Computed values

Sr6Mg23Zn in Fm-3m, cubic / r2SCAN / computed Eg 0.00 eV